DFT results

When Ta4Mo (space group I4/m) is calculated with EAM (force field), the Hill shear modulus is 76.43 GPa, the modulus of elasticity (Hill average) is 203.9 GPa, the elastic constant C11 is 307.5 GPa, the elastic constant C12 is 146.1 GPa, the elastic constant C13 is 166.2 GPa and the elastic constant C33 is 270.4 GPa.
When Ag4Al3 (space group Immm) is calculated with HSE03, the calculated Eg is 0.00 eV.
When Nb14WPt (space group Cmmm, orthorhombic) is calculated with r²SCAN, the unit cell dimension a is 6.533 Å, the length of lattice vector b is 9.371 Å and the cell parameter along the c axis is 9.193 Å.
We ran r²SCAN on lithium on the copper site (Li(Cu)) (site 1 of 4) in Mg3Cu8In (space group Cm, monoclinic) (substituted fraction x = 1/24) and found that its density of electronic states g(E) within roughly 0.4 eV on either side of the Fermi level is 0.381 states/eV per atom.
When a neutral Zn vacancy (next to 3 S and 1 Te) in CdZn2S2Te (space group P3m1) (24-atom cell) is calculated with r2SCAN+D3(BJ), the calculated widest gap in the density of states around EF is 1.496 eV and the calculated HOMO-LUMO energy gap ΔEHL is 0.000 eV.
We ran PBEsol on a (010) film of Sr3PdCu (about 8 Å thick (on the ordered crystal's own axes), with Ba for the outermost Sr) and found that its electron work function is 2.40 eV.
When the neutral sodium vacancy (V(Na)) in K2NaBi (space group P63/mmc, hexagonal) (pure-element reservoirs, 32-atom supercell) is calculated with r2SCAN+rVV10, the E_f is 1.43 eV.
When the (100) surface of CsNaHgTe2 (space group I-4m2) (11.9 Å film) is calculated with WC, the VBM depth below vacuum is 3.99 eV.